Computed values

Calculations on the tetragonal RhPd(110) surface (#123) (9.6 Å thick) with SevenNet-0 (machine-learned potential) yield a surface energy σ of 1.42 J/m². With DFT (PBEsol), we obtain for Na2TaNbO6 (R3) a volume per atom of 11.9 Å^3/atom. Calculations on a substitutional scandium impurity at the tin site in tetragonal Pb₂SnTiO₆ (#99) (substituted fraction x = 1/4) with DFT-LDA (remark: doubtful: it includes the strain energy of another functional's geometry) yield a ΔE_sub of -4.15 eV. Calculations on monoclinic Ge₂Sb₂Se₂S₃ (#8) with DFT (PBE) (remark: doubtful: so small a gap may close between the k-points) yield a calculated electronic band gap of 0.02 eV. Calculations on orthorhombic GaB₂N₃ (#44) with r2SCAN meta-GGA yield a unit-cell parameter a of 2.734 Å, a length of lattice vector b of 8.246 Å and a unit-cell parameter c of 3.971 Å. With mBJ, we obtain for a substitutional niobium impurity at the titanium site in orthorhombic ordered Hf₀.₅Ti₀.₅O₂ (#18) (substituted fraction x = 1/4) a M_tot per cell of 1 Bohr magnetons and a largest atomic spin magnetic moment of 0.549 Bohr magnetons. With DFT (PBEsol), we obtain for orthorhombic Co₂PtAl (#47) a volume per atom of 12.2 Å^3/atom. Calculations on monoclinic InAlS₃ (#8) with revPBE+D3(BJ) yield a m_h* (harmonic average over directions) of 0.785 m_0.